Simulation summary

Pb5SiC2 (space group R3m, rhombohedral) was studied in HSE06, where its density of states within about 0.2 eV of the Fermi level equals 0.212 states/eV per atom. Within HISS, CrRb2H5 (space group P4/mmm, tetragonal) (remark: not the ground state) is found to have an elastic Debye temperature of 294.0 K. Ba4Tl3InBi4 (space group Cm) was studied in optPBE-vdW, where its formation energy equals -0.64 eV/atom. Within HSE06, ZnAuPdSc (space group F-43m, cubic) (remark: without LO-TO splitting) is found to have a highest zone-center phonon frequency of 225 cm-1. Within r2SCAN, GaInCu2O4 (space group P2/m, monoclinic) (remark: without LO-TO splitting) is found to have a highest zone-center phonon frequency of 696 cm-1. V2GaCrO8 (space group C2/m, monoclinic) was studied in WC (remark: doubtful: it includes the strain energy of another functional's geometry), where its formation energy equals -2.34 eV/atom. B2NSb (space group R3m, rhombohedral) was studied in r2SCAN, where its lowest optical phonon at the zone centre (negative if imaginary) equals -244.5 cm⁻¹. Al4InP3As2 (space group R3m, rhombohedral) (1.5 GPa) was studied in SevenNet-0 (machine-learned potential) (remark: without LO-TO splitting), where its highest zone-center phonon frequency equals 415 cm-1. SrPt2ZnMg (space group I-4m2) was studied in LDA, where its density of states within about 0.2 eV of the Fermi level equals 0.354 states/eV per atom. Within r2SCAN+D3(BJ), Bi4O2S2TeSe (space group Cm, monoclinic) is found to have a formation energy of -0.70 eV/atom. SnZnBr6 (space group R-3, rhombohedral) was studied in r2SCAN, where its density equals 4.889 g/cm³, its mean distance to the nearest neighbour equals 2.633 Å, its lattice constant a equals 6.602 Å, its lattice constant c equals 17.91 Å and its mean distance from the Br site to its 2 nearest neighbours equals 2.639 Å. Within LMBJ, Na2KH3 (space group Immm, orthorhombic) is found to have a theoretical smallest direct gap of 6.239 eV. ZrIrLiAl (space group F-43m) was studied in r2SCAN, where its bulk modulus equals 145 GPa. Within HISS+SOC, TiSrP2O8 (space group P-3, trigonal) (remark: without LO-TO splitting) is found to have a highest zone-center phonon frequency of 1262 cm-1. Within HSE06, Sn2Ge3S2Te3 (space group Cm, monoclinic) (-0.5% uniaxial deformation along [100]) (remark: doubtful: two programs disagree under PBEsol) is found to have a longest distance from Ge to its first shell of neighbours of 3.300 Å. Within HSE06, m-zirconia ([010] axis strained by -3.6%, remaining dimensions unchanged) is found to have a theoretical band gap of 5.59 eV. Experiment gives unstrained ZrO2 (monoclinic, P21/c) a band gap of 5.83 eV (direct).